Calculated properties

Task: estimate the vdW-DF-cx result for VGaS$_{2}$Se$_{2}$ [P-4m2] (ε$_{biax}$ = -4.5% in the (001) plane).
Answer: DOS within ~0.2 eV of E$_{F}$ 0.471 states/eV per atom, spin polarization ratio near the Fermi energy 57.99 % and highest spin moment of any atom 1.014 Bohr magnetons

Q: What does r²SCAN give for NiW [Pmm2]?
A: The DOS within ~0.2 eV of E$_{F}$ is 0.835 states/eV per atom.

Task: estimate the LDA result for SnMgSeTe [P-6m2].
Answer: DOS within ~0.2 eV of E$_{F}$ 0.572 states/eV per atom

Task: estimate the PBE result for AlSb [Pmmn] (ε$_{biax}$ = +0.8% in the (100) plane).
Answer: DOS within ~0.2 eV of E$_{F}$ 0.500 states/eV per atom, mean Fermi velocity ⟨v$_{F}$⟩ 7.346 10⁵ m/s, E$_{strain}$ 0.843 meV atom⁻¹ and avg. in-plane stress (+ = tension) 0.611 GPa

Q: What does PBEsol give for CrThSe$_{3}$ [Cmcm]?
A: The DOS within ~0.2 eV of E$_{F}$ is 0.554 states/eV per atom, the spin polarization ratio near the Fermi energy is 58.17 % and the highest spin moment of any atom is 2.959 Bohr magnetons.

Q: What does r²SCAN give for ZrNbC2 [Pmmn]?
A: The DOS within ~0.2 eV of E$_{F}$ is 0.303 states/eV per atom.

Task: estimate the r²SCAN result for SnCd$_{3}$Te$_{4}$ [P4/mmm].
Answer: DOS within ~0.2 eV of E$_{F}$ 0.220 states/eV per atom

Task: estimate the PW91 result for Al$_{2}$Cu [I4/mmm] (ε$_{biax}$ = +2.4% in the (001) plane).
Answer: DOS within ~0.2 eV of E$_{F}$ 0.373 states/eV per atom and mean Fermi velocity ⟨v$_{F}$⟩ 10.90 10⁵ m/s

Q: What does WC give for AuBiTe2 [P3m1]?
A: The DOS within ~0.2 eV of E$_{F}$ is 0.292 states/eV per atom.

Q: What does r²SCAN give for KTiOTe [Pmm2]?
A: The DOS within ~0.2 eV of E$_{F}$ is 0.193 states/eV per atom, the mean Fermi velocity ⟨v$_{F}$⟩ is 2.117 10⁵ m/s, the spin polarization ratio near the Fermi energy is 52.03 % and the highest spin moment of any atom is 0.925 Bohr magnetons.

Task: estimate the revTPSS result for NbGaCGe [R3m].
Answer: DOS within ~0.2 eV of E$_{F}$ 0.415 states/eV per atom and mean Fermi velocity ⟨v$_{F}$⟩ 6.263 10⁵ m/s

Q: What does PBE give for IrSrBaO$_{4}$ [I4mm] (ε$_{biax}$ = -3% in the (001) plane)?
A: The DOS within ~0.2 eV of E$_{F}$ is 0.492 states/eV per atom.

Task: estimate the PBE result for alpha-Ti [P63/mmc] (-0.8% biaxial strain in the (10-10) plane).
Answer: DOS within ~0.2 eV of E$_{F}$ 1.006 states/eV per atom and mean Fermi velocity ⟨v$_{F}$⟩ 2.697 10⁵ m/s

Q: What does revTPSS give for Co$_{3}$W$_{3}$GeSi$_{2}$ [P-62m]?
A: The DOS within ~0.2 eV of E$_{F}$ is 0.970 states/eV per atom.

Task: estimate the r²SCAN result for Os [P6$_{3}$/mmc] (remark: doubtful).
Answer: DOS within ~0.2 eV of E$_{F}$ 0.561 states/eV per atom

Q: What does PBEsol give for VMoTa$_{2}$C$_{4}$ [C2/m] (ε$_{biax}$ = -1% in the (001) plane)?
A: The DOS within ~0.2 eV of E$_{F}$ is 0.366 states/eV per atom, the E$_{strain}$ is 4.999 meV atom⁻¹ and the avg. in-plane stress (+ = tension) is -7.369 GPa.